| Formula | Space group | System | Functional | Result |
|---|---|---|---|---|
| Ni6Mg5Ho8 | #127 | face: (0 0 1) | a learned potential, on slabs that it relaxed and DFT didn't | area-weighted surface energy of the Wulff shape (MLIP-relaxed slabs, no DFT relaxation) 1.10 J/m²; fractional contribution of the dominant facet family to the Wulff surface area, using MLFF-relaxed rather than DFT-relaxed slabs 43 %; flatness of the Wulff polyhedron based on surface slabs relaxed only with a machine-learned force field 1; elongation of the Wulff construction from slabs optimized with a machine learning interatomic potential but not with DFT 1.26; Wulff shape sphericity (MLIP-relaxed slabs, no DFT relaxation) 0.94; proportion of the equilibrium habit covered by {001} faces, based on MLP-relaxed slabs without DFT re-relaxation 1 % |
| Zn6Er3Si2 | #166 | - | a learned potential, on slabs that it relaxed and DFT didn't | area-weighted surface energy of the Wulff shape (MLIP-relaxed slabs, no DFT relaxation) 1.41 J/m²; fractional contribution of the dominant facet family to the Wulff surface area, using MLFF-relaxed rather than DFT-relaxed slabs 24 %; flatness of the Wulff polyhedron based on surface slabs relaxed only with a machine-learned force field 1.07; elongation of the Wulff construction from slabs optimized with a machine learning interatomic potential but not with DFT 1; Wulff shape sphericity (MLIP-relaxed slabs, no DFT relaxation) 0.97 |
| Bi2RuHf2Na | #123 | - | a learned potential, on slabs that it relaxed and DFT didn't | area-weighted surface energy of the Wulff shape (MLIP-relaxed slabs, no DFT relaxation) 0.59 J/m²; fractional contribution of the dominant facet family to the Wulff surface area, using MLFF-relaxed rather than DFT-relaxed slabs 61 %; flatness of the Wulff polyhedron based on surface slabs relaxed only with a machine-learned force field 1.47; elongation of the Wulff construction from slabs optimized with a machine learning interatomic potential but not with DFT 1; Wulff shape sphericity (MLIP-relaxed slabs, no DFT relaxation) 0.87 |
| RhCaO3 | #62 | - | a learned potential, on slabs that it relaxed and DFT didn't | area-weighted surface energy of the Wulff shape (MLIP-relaxed slabs, no DFT relaxation) 1.55 J/m²; fractional contribution of the dominant facet family to the Wulff surface area, using MLFF-relaxed rather than DFT-relaxed slabs 23 %; flatness of the Wulff polyhedron based on surface slabs relaxed only with a machine-learned force field 1.12; elongation of the Wulff construction from slabs optimized with a machine learning interatomic potential but not with DFT 1.16; Wulff shape sphericity (MLIP-relaxed slabs, no DFT relaxation) 0.95 |